Compound	Case	Functional	Remark	Result
bare (110)-oriented tungsten surface	C atom (bonded to 3 H and C; C-C 1.50 Å) of intact adsorbed acetone, areal coverage of 0.88 per square nanometer	RPBE ΔSCF on r2SCAN+rVV10 geometries	its lab check passed, but had no case like this	C 1s BE (vs. EF, one-point calibration to experiment) 284.61 eV
hydroxylated wurtzite ZnO(0001) (5.6 bridging OH/nm²)	C atom (in C3H9Si; bonded to 3 H and Si; one of 3 alike) of reacted SiMe3Cl (split into C3H9Si (on O) and Cl (on Zn)), areal coverage of 0.92 per square nanometer	PBEsol ΔSCF on r2SCAN+rVV10 geometries	its lab check passed, but had no case like this; the slab has an unscreened polarization field; the slab's own field lowers the top's lines by roughly 0.2 eV against the substrate's; other products may be lower	C 1s core-level binding energy (CLBE, from the surface's pre-adsorption vacuum level, aligned to one measured peak) 287.36 eV
bare MgO(100)	C atom (bonded to 3 H and C; one of 2 alike) of intact adsorbed acetylacetone (enol), coverage 0.71 per nm²	PBEsol ΔSCF on r2SCAN+rVV10 geometries	at best metastable, as a reacted form is lower	C 1s core-level binding energy (CLBE, from the surface's pre-adsorption vacuum level, aligned to one measured peak) 290.40 eV
SiO2 (amorphous, dried, strained and exposed Si, free OH: 1.4/nm²)	C atom (bonded to 2 C and S) of intact adsorbed PhSH, areal coverage of 0.69 per square nanometer	PBEsol ΔSCF on r2SCAN+rVV10 geometries	its lab check passed, but had no case like this; one small patch, and a learned potential made the glass; the surface is metastable, as it has a lower form	C 1s core-level binding energy (CLBE, from the surface's pre-adsorption vacuum level, aligned to one measured peak) 291.77 eV
bare α-Al2O3(0001)	C atom (in C9H24HfN3; bonded to 3 H and C; 2.9 Å above the adsorbate-free surface's top heavy atom) of the adsorbed product of the step Hf(NEtMe)4 → Hf(NEtMe)3* + NEtMe*, coverage 0.73 per nm²	r2SCAN ΔSCF on r2SCAN+rVV10 geometries	its lab check passed, but had no case like this; the product may have lower forms	C 1s core-level binding energy (CLBE, from the surface's pre-adsorption vacuum level, aligned to one measured peak) 288.94 eV
bare TiN (100) substrate	C atom (bonded to 2 H, O and C) of intact adsorbed SiMe3(OEt), areal coverage of 0.86 per square nanometer	PBEsol ΔSCF on r2SCAN+rVV10 geometries	its lab check passed, but had no case like this; the hole is probably overscreened in this small cell	C 1s BE (vs. EF, one-point calibration to experiment) 287.77 eV
silicon (100) surface in the 2×1 reconstruction with one hydrogen atom bonded to each dimer atom	C atom (in C5H3F6O2; bonded to 3 F and C; one of 2 alike) of reacted hexafluoroacetylacetone (enol) (turned into C5H3F6O2 (with H from the slab, on Si)), areal coverage of 0.85 per square nanometer	r2SCAN ΔSCF on r2SCAN+rVV10 geometries	its lab check passed, but had no case like this; other products may be lower	C 1s core-level binding energy (CLBE, from the surface's pre-adsorption vacuum level, aligned to one measured peak) 297.01 eV
germanium (100) surface (2×1) whose dimers each carry one hydrogen atom and one OH group, with all the groups on the same side of the row	C atom (in C3H9Si; bonded to 3 H and Si; one of 3 alike) of the adsorbed product of the step O-H* + SiMe3(NMe2) → O-SiMe3* + HNMe2, areal coverage of 0.78 per square nanometer	r2SCAN ΔSCF on r2SCAN+rVV10 geometries	its lab check passed, but had no case like this; the product may have lower forms	C 1s core-level binding energy (CLBE, from the surface's pre-adsorption vacuum level, aligned to one measured peak) 288.53 eV